Computed values

compound; system; functional; remark; polarisation-induced change in mean electron barrier Δφn (both interfaces, up state minus down state) [eV]; excess energy of the P↑ state over the P↓ state [J/m²]
short-circuited Ru(0001)/Pca2_1-Hf₀.₅Zr₀.₅O₂(111)/Ru(0001) heterostructure; 6 cation planes thick, ordered alloy, hcp Ru strained to fit the film, abrupt single-domain model, polarization counted from cubic fluorite, with 1/2 O removed for each outermost cation at its top interface; RPBE on r2SCAN+rVV10 geometries; not checked against measurements; -0.12; -0.19
a shorted capacitor of polar (Pca21) Hf0.5Zr0.5O2 (001) between Mo(110) electrodes; 8 cation planes thick, ordered alloy, bcc Mo strained to fit the film, abrupt single-domain model, polarization counted from cubic fluorite, with W in place of all the outermost cations and 1 O added for each outermost cation at its top interface; LDA on r2SCAN+rVV10 geometries; not checked against measurements; -0.30; -0.52